Computed values

| Compound | Case | Theory | Remark | Result |
|---|---|---|---|---|
| wurtzite Al0.75Sc0.25N with 4.17% Lu on the cation sublattice | stress-free, one quasi-random Al34Sc12Lu2N48 cell | r2SCAN+rVV10 | the same calculation in HSE06 missed its lab check | calculated electronic band gap (counting any defect levels) 3.86 eV |
| wurtzite-type AlN with magnesium substituted on 25% and zirconium on 25% of the cation sites | stress-free, one quasi-random Al24Mg12Zr12N48 cell, uniform polarization reversal through the layered hexagonal structure | HSE06 on r2SCAN+rVV10 geometries | - | calculated electronic band gap (at the transition state) 2.02 eV |
| wurtzite AlN with 16.7% Sc on the cation sublattice | stress-free, one quasi-random Al40Sc8N48 cell | HSE | this method missed its lab check | calculated electronic band gap (counting any defect levels) 5.18 eV |
| perovskite polymorph of SrTiO3 | (001) film at -1% biaxial strain, space group I4cm | HSE06 on r2SCAN+rVV10 geometries | not checked against measurements | calculated electronic band gap 3.60 eV |
| Ti-doped wurtzite Al0.67Sc0.33N with Ti on 12.5% of cation sites and charge-compensating vacancies on 4.17% of cation sites | stress-free, one quasi-random Al24Sc16Ti6N48 cell | HSE06 on r2SCAN+rVV10 geometries | this method missed its lab check | calculated electronic band gap (counting any defect levels) 3.27 eV |
| antipolar orthorhombic (Pbca) HfO2 with Al on 6.25% of the cation sites and compensating vacancies on 1.56% of the O sites | clamped to the polar phase's (001) plane at +2% biaxial strain, in its own lowest orientation, one quasi-random Hf30Al2O63 cell | GGA-PBEsol | not checked against measurements | calculated electronic band gap (counting any defect levels) 3.80 eV |
| 180° domain wall of (100) orientation in ZrO2 in its polar orthorhombic Pca2_1 structure | with the tetragonal pattern kept and the polar layers in register, at -3% biaxial strain across the polar axis | r2SCAN+rVV10 | not checked against measurements | calculated electronic band gap (of a single domain, on the supercell's k-mesh) 4.29 eV; calculated electronic band gap (with the walls, on the supercell's k-mesh) 4.27 eV; valence band maximum referenced to the monodomain VBM 0.03 eV; conduction band offset relative to a single domain 0.02 eV |
| lanthanum-doped wurtzite AlN (8.33% of cation sites) with dopants only in alternate basal planes | stress-free, Al44La4N48 cell | r2SCAN+rVV10 | the same calculation in HSE06 missed its lab check | calculated electronic band gap (counting any defect levels) 3.20 eV |
| wurtzite Al0.67Sc0.33N with 12.5% Lu on the cation sublattice | stress-free, one quasi-random Al26Sc16Lu6N48 cell, uniform polarization reversal through the layered hexagonal structure | HSE06 on r2SCAN+rVV10 geometries | - | calculated electronic band gap (at the transition state) 2.29 eV |
| Si-doped polar orthorhombic HfO2 (Pca2₁) with Si on 6.25% of cation sites | (111) film at +1% biaxial strain, one quasi-random Hf30Si2O64 cell, uniform polarization reversal through the tetragonal structure | HSE06 on r2SCAN+rVV10 geometries | the tetragonal structure is distorted | calculated electronic band gap (at the transition state) 6.06 eV |
| Mg-substituted polar orthorhombic Hf0.5Zr0.5O2 with Mg on 3.12% of cation sites and 1.56% of the O sites vacant to compensate it | (111) film at +2% biaxial strain, one quasi-random Zr16Hf15MgO63 cell | r²SCAN | not checked against measurements | calculated electronic band gap (counting any defect levels) 4.16 eV |
| perovskite BaTiO3 with 1 N for O and 1 F for O in 8 formula units | lowest arrangement found, stress-free, space group Cm | DD-PBE0 on r2SCAN+rVV10 geometries | not checked against measurements | calculated electronic band gap 3.35 eV |